According to ωB97M-V with measured sublimation enthalpies and rev-vdW-DF2's formation energy of the solid, the reaction 5 Ti(CH3)Cl3(g) + 27/2 Si2Cl6(g) + 5/2 H2(g) → Ti5Si3(s) + 24 SiCl4(g) + 5 CH4(g) (remark: this method missed its lab check) has a 298 K reaction enthalpy of -10.01 eV.
At the optB88-vdW//rev-vdW-DF2 level, the reaction Rh(cod)(Cp)* → Rh(Cp)* + cod* on Rh(211) precovered with 7.9 O per nm² (1.78 nm² cell, cod: 1,5-cyclooctadiene) (remark: the same calculation in rev-vdW-DF2 missed its lab check on clean surfaces' barriers; the surface itself rearranges; the layer rearranges into a higher form than its reference, and a lower one may exist; an adsorbate's ring lies on the surface, and has nearly left its metal; DFT didn't follow the whole path) shows an energy barrier for the surface reaction from the adsorbed initial state of 0.67 eV.
According to DFT-HSE06, interstitial O near the interface of HfO2/SiO2 on Si(001) (0.9 Å into the amorphous HfO2 from interface 2, the first interface of SiO2 with HfO2, bonded to 1 Hf + 1 O + 1 Si at charge 0, bonded to 1 Hf + 2 Si at charge -2) (remark: one site in one model; one charge is only metastable; includes a wider rearrangement of the stack; the defect moves or rebonds away from this site; not converged with the cell's size; its depth differs with its charge; this method missed its lab check; includes rebonding) has a 1D configuration coordinate offset ΔQ, charge states -1/-2 of 21.3 amu^½ Å.
According to r2SCAN ΔSCF, a Ga atom (with a share of the trapped electrons; neighbours O at 1.87, 1.88 and 1.95 Å; nearest metal In at 2.68 Å; 1.64 Å from the defect) at an O vacancy (charge 0; the missing O was bonded to 1 In and 2 Ga; nearest metals Ga at 1.6 Å, In at 1.7 Å, Ga at 2.2 Å, Zn at 2.9 Å and In at 3.1 Å) in a-In–Ga–Zn–O with cation ratio In:Ga:Zn = 2:3:1 (remark: not checked against measurements; a learned potential made the glass) has a gallium 2p core-level binding energy minus its mean value in the film without defects of -0.39 eV.
According to DFT-HSE06, substitutional La at the Ti site in an amorphous Al2O3 stack between TiN(001) electrodes with 5.2 extra O/nm² (1.4 Å from the electrode's outer plane at interface 1, at a site bonded to 5 N + 1 O, 8.6×10¹³ per cm²) (remark: one site in one model; the defect moves or rebonds away from this site) has a net atomic charge of La from Bader analysis of 2.14 e.
At the DFT-r2SCAN level, La on Hf's site next to a vacancy of O in HfSiO4 (I41/amd) (charge -1, atom: Si with 3 O at 1.67 to 1.69 Å, 1.4 Å from the defect) (remark: the vacancy's electrons may be shared out unevenly) shows a ground-state Bader charge of Si of 1.87 e and a Si Bader charge variation ΔQ with respect to the perfect lattice of -1.32 e.
According to rev-vdW-DF2, Al(CH3)3/θ-CuAl2(001) (Al termination, I precoverage 6.8 nm⁻²) (1.46 nm² cell) (remark: the surface itself rearranges) has a q_Bader(ads) of -0.04 e, a change in surface work function after adsorption of 0.26 eV and a wavenumber of the stiffest harmonic adsorbate mode of 3000 cm-1.
At the ωB97M-V/SMD//B3LYP-D4 level, rupture of the Si-N bond of Si(NH2)2(OH)-NH2 (cluster model of silicon nitride) in aqueous solution by the anion HO2⁻ with its O-O bond kept (3 further explicit waters, etchant at 1 mol/L, associative path) (remark: this method missed its lab check; ωB97M-V's Si-N barriers are far below those from measured etch rates) shows a gas-phase electronic term ΔE‡_gas of the Gibbs energy of activation at 25 °C of -58.4 kJ/mol, a continuum solvation component of the Gibbs free energy barrier at 25 °C of 35.1 kJ/mol, a zero-point energy contribution to the Gibbs free energy of activation at 25 °C of 10.3 kJ/mol, a thermal enthalpy contribution to ΔG‡ at 25 °C of -1.6 kJ/mol and an entropic barrier −TΔS‡ at 25 °C of 52.8 kJ/mol.